Computed values

RbCsHOI (Cm, #8) was studied in HSE06+BSE, where its lowest direct exciton binding energy equals 0.768 eV, its energy of the lowest optically active exciton equals 3.951 eV and its RI at 589 nm (incl. excitons) equals 1.808.

Within DFT-LDA, AlBiPAs (Cc, #9) is found to have a mean atomic volume of 23.8 Å³/atom.

Within r2SCAN+D3(BJ), SnMoS4 (Pm) (remark: without LO-TO splitting) is found to have a top zone-centre optical mode of 388 cm⁻¹.

ScV3Ru4 (P4/mmm) was studied in GGA-PBEsol, where its bulk modulus K equals 242 GPa.

Cu2Pt3Ge (Cmmm, #65) was studied in HSE, where its formation energy equals -0.39 eV atom⁻¹.

La2MnO4 (I4/mmm) was studied in PET-OMat-S (machine-learned potential) (remark: not the ground state), where its bulk modulus K equals 118 GPa.

Within r²SCAN, PtCo2 (Cmcm) (remark: without LO-TO splitting) is found to have a top zone-centre optical mode of 254 cm⁻¹.

Within HSE12s+SOC, Cd3STe2 (P3m1, #156) is found to have a calculated min. direct gap of 0.724 eV.